[r²SCAN+rVV10] rock-salt Al0.75Sc0.25N doped with 16.7 at.% Y (cation basis), 0 GPa, Al28Sc12Y8N48 quasirandom supercell, single configuration (remark: not checked against measurements): a-axis lattice parameter = 4.344 Å
[RPBE] H2O adsorbed on a bare TiSi2 (C54) (001) slab, coverage 0.64 × 10¹⁴ cm⁻², molecular state (remark: the thin slab distorts; the surface is metastable, as it has a lower form): shortest bond from adsorbate O to surface Ti = 2.29 Å